Calculated properties

Within PW91, PtPd3Ge2Si2 (Pm) is found to have a volume of 16 Å³/atom. CoAl$_3$ (P4/mmm) was studied in DFT (PBE), where its volume equals 14 Å³/atom. Within DFT (PBEsol), TaNbO5 (Pmc21) is found to have a volume of 12 Å³/atom. Within SevenNet-0 (machine-learned potential), MoTa3O8 (Cm) is found to have a volume of 14 Å³/atom.